{"formula": "Sc2GeSiO7", "sg": "Cm", "case": "N substituting for O (site 3 of 5), 14.3% N", "xc": "LDA", "theoretical widest gap near the Fermi level [eV]": 2.632, "theoretical gap between filled and empty levels [eV]": 0.106}
{"formula": "B4 MgO", "expt.": "MgO (cubic, Fm-3m): band gap 7.5 eV", "xc": "mBJ", "theoretical widest gap near the Fermi level [eV]": 5.717, "theoretical gap between filled and empty levels [eV]": 5.717}